Crystal; Symmetry; System; Theory; Remark; Result
La2Ni2Ga; P4/mbm, No. 127; (100) facet, d_slab = 7.2 Å; DFT-LDA; doubtful: it includes the strain energy of another functional's geometry; surface energy σ 1.36 J/m2
HfCo6Si6; P6/mmm; (10-11) surface, 7.3 Å film; HSE06 hybrid DFT; -; DOS within ~0.2 eV of E_F 0.358 states/eV per atom
PuAl4; Imma, No. 74; (100) facet, d_slab = 8.8 Å; GGA-PBEsol; not the ground state; calculated bandgap energy 0.00 eV
α-Sn; -; Hf substitutional (Hf_Sn), 1 out of 32; OFR2; -; DOS within ~0.4 eV of E_F 0.104 states/eV per atom
HfZr3Ti2N4; Cm, No. 8; -; GGA-PBEsol; -; atomic volume 13.1 Å³ per atom
Ba2CN2I2; C2/m, No. 12; neutral I on the C site (I_C), cell size N_atoms = 28; DD-r²SCANH; doubtful; calculated widest gap in the density of states around E_F 3.004 eV
Sc3Pt2In; P4/mmm; (101) surface, 12.6 Å film; HSE06 hybrid DFT; -; work function 3.76 eV
CdHgTe2; P21/c; sheet, 2 layers; DFT-LDA; -; calculated minimum vertical band gap 0.984 eV
ScRh2CoC; P4/mmm, No. 123; -; HISS; -; DOS within ~0.4 eV of E_F 0.139 states/eV per atom
SbTe; P-3m1, No. 164; P dopant on a Sb site (P_Sb) (site 2 of 3), 1 out of 24; HSE06 hybrid DFT; -; calculated HOMO-LUMO energy gap ΔE_HL 0.112 eV
MgHgZnS3; Imm2; -; PET-OMat-S+D3(BJ) (machine-learned potential); -; B_0 63 GPa
TaNb2W3; P4/mmm, No. 123; -; GGA-PBEsol; -; DOS within ~0.2 eV of E_F 0.659 states/eV per atom
AuInSn; F-43m; (110) surface, 7.0 Å film; HSE06 hybrid DFT; -; calculated bandgap energy 0.00 eV
C15 TiCo2; Fd-3m; Cr substituting for Co, 6.25% Cr; r2SCAN meta-GGA; -; "a 6.595 Å; average of the 6 shortest interatomic distances from the doping site 2.291 Å; relative variation of the volume per atom 0.737 %"
Zr6RuTe2; P-62m, No. 189; -; HSE12s; -; B_0 127 GPa
TlOCl; -; sheet; r2SCAN meta-GGA; -; "calculated widest gap in the density of states around E_F 1.414 eV; calculated HOMO-LUMO energy gap ΔE_HL 1.414 eV"